Computed values

SevenNet-l3i5 (machine-learned potential) predicts that La3TeO3 (R-3) has a formation energy of -3.0 eV atom⁻¹.
HSE06 predicts that rhombohedral CuTePSe (#160) has a formation energy of 0.1 eV atom⁻¹.
rMS-RPBEl predicts that cubic Ti3ZrO (#221) has a formation energy of -1.0 eV atom⁻¹.
LDA gives orthorhombic Rh5RuAl6 (#65) a formation energy of -1.1 eV atom⁻¹.
PBEsol gives trigonal Mg2NiO3 (#164) a formation energy of -2.1 eV atom⁻¹.
PBEsol predicts that tetragonal Ni3AlS4 (#121) has a formation energy of -0.6 eV atom⁻¹.
PET-MAD-S 1.6 (machine-learned potential) predicts that monoclinic Mg8Pt4Pd2LiZn (#10) has a formation energy of -0.7 eV atom⁻¹.
RPA@r2SCAN gives monoclinic Ta3SnGe5 (#5) a formation energy of -0.2 eV atom⁻¹.
HSE06 gives orthorhombic ordered Sn0.5Ge0.5TlP2 (#42) (remark: doubtful: it includes the strain energy of another functional's geometry) a formation energy of 0.2 eV atom⁻¹.
r2SCAN gives rhombohedral InPF6 (#148) a formation energy of -2.6 eV atom⁻¹.
SevenNet-l3i5+D3(BJ) (machine-learned potential) predicts that rhombohedral Sb8S9 (#166) has a formation energy of -0.3 eV atom⁻¹.
PBEsol+D3(BJ) predicts that SnZn5Te6 (P3m1) (remark: doubtful: it includes the strain energy of another functional's geometry) has a formation energy of -0.2 eV atom⁻¹.
PBEsol+D3(BJ) predicts that monoclinic Ge2H8NO2P (#14) (remark: doubtful: it includes the strain energy of another functional's geometry) has a formation energy of -0.5 eV atom⁻¹.
PBEsol predicts that orthorhombic K2HgSnS2Te2 (#42) has a formation energy of -0.5 eV atom⁻¹.
optB86b-vdW gives monoclinic ScAgSe2 (#12) (remark: doubtful: it includes the strain energy of another functional's geometry) a formation energy of -1.1 eV atom⁻¹.
PBEsol gives tetragonal Cs2PbF2Cl4 (#139) a formation energy of -1.8 eV atom⁻¹.
PET-MAD-S 1.6 (machine-learned potential) gives trigonal ordered Ga2.5Al0.5NAs2 (#156) a formation energy of -0.2 eV atom⁻¹.
HSE06 gives Zn3Mn3Se2Te4 (P3m1) (remark: doubtful: it includes the strain energy of another functional's geometry) a formation energy of -0.7 eV atom⁻¹.
rMS-RPBEl predicts that In4AlPSb4 (R3m) (remark: doubtful: it includes the strain energy of another functional's geometry) has a formation energy of -0.1 eV atom⁻¹.
r2SCAN predicts that cubic TaTi2 (#227) has a formation energy of 0.2 eV atom⁻¹.
MACE-MPA-0 (machine-learned potential) predicts that monoclinic V8CrFe3 (#12) has a formation energy of -0.1 eV atom⁻¹.
r2SCAN gives LuAgSSe (C2/m) a formation energy of -1.4 eV atom⁻¹.
r2SCAN+SOC gives SrCu2PbSb2 (P-3m1) a formation energy of -0.4 eV atom⁻¹.
PET-OMAD-S (machine-learned potential) predicts that hexagonal NbWIr6 (#187) has a formation energy of -0.5 eV atom⁻¹.
r2SCAN predicts that monoclinic La2Pd4Pt2Ga (#12) has a formation energy of -0.9 eV atom⁻¹.
PET-OMat-S (machine-learned potential) gives tetragonal Pb3Cd3S2Te4 (#99) a formation energy of -0.3 eV atom⁻¹.
WC predicts that trigonal RhAgNiAl5 (#156) (remark: doubtful: it includes the strain energy of another functional's geometry) has a formation energy of -0.4 eV atom⁻¹.
r2SCAN+rVV10 predicts that Mn2Fe3AlS8 (R-3m) has a formation energy of -0.9 eV atom⁻¹.
BEEF-vdW predicts that tetragonal ordered PuIn0.5Ga0.5 (#123) has a formation energy of -0.4 eV atom⁻¹.
r2SCAN predicts that hexagonal TiFeSb (#186) (remark: doubtful) has a formation energy of -0.3 eV atom⁻¹.
PET-OMat-S (machine-learned potential) gives rhombohedral rubidium lead trichloride (#167) a formation energy of -1.7 eV atom⁻¹.
PBEsol predicts that trigonal Ga3PAsSb (#156) (P3m1 order with 8% unlike pairs) has a formation energy of -0.2 eV atom⁻¹.